Calculated properties

Crystal  Space group  Case  Method  Remark  Electron affinity [eV]
HfSe₆Sn₂  R3̄  2D sheet, layer number N = 1  HSE06+D3  -  5.5
cotunnite-type manganese(II) fluoride (010)  -  d_slab = 10.5 Å  PBEsol  not the ground state  3.9
HfS2Br2  -  Te substituting for S (site 2 of 2) in a sheet, 1 in 12  TASK  -  3.8
KSrSb  P63/mmc  (11-20) surface, 11.5 Å film  rev-vdW-DF2  -  3.0
Ga₆SSe₅  Cm  2D sheet, 2 ML  PBEsol+D3(BJ)  doubtful  3.9
Sb₂Te₅  -  neutral Sb-on-Te antisite defect (4-fold site) in a sheet, 35 atoms/cell  r2SCAN  -  5.1
BrHSTl₂  -  (100) thin film, thickness: approx. 12 Å, indexing: ordered cell  mTASK  -  1.4
Sr₃As₂ (strontium arsenide)  Immm  (010) surface plane, d_slab = 11.9 Å  sX-LDA  -  2.9
AsBiS₃ (010)  Pnma  d_slab = 7.5 Å  LDA  -  4.3
Hg₂SSe (110)  I4̄2d  d_slab = 12.7 Å  HISS  -  4.8
BaMnP₂S₈ (112̄0)  P3̄  d_slab = 8.7 Å  PBEsol  -  5.5
Hf₂S₅SeSn  -  substitutional Zr on the Hf site (next to 6 S) in a sheet, 1 of 6 replaced  PBEsol  -  5.5